Within r2SCAN ΔSCF on r2SCAN+rVV10 geometries, a surface Mo atom (bonded to 10 Mo, and to O and C of the adsorbate; 0.1 Å above the adsorbate-free surface's top heavy atom; one of 3 alike) beside intact adsorbed Mo(CO)6 on bare Mo(110) (coverage 0.89 per nm²) (remark: its lab check passed, but had no case like this; partly dissociated, with a bond stretched by over 18%) is found to have a core-level Mo 3d5/2 binding energy (from the Fermi level, calibrated to one measured line) of 227.97 eV, a core-level Mo 3d5/2 binding-energy shift (relative to the substrate's own line) of 0.08 eV, an initial-state part of the Mo 3d5/2 shift (relative to the substrate's own line) of 0.19 eV and a final-state (screening) part of the Mo 3d5/2 shift (relative to the substrate's own line) of -0.11 eV.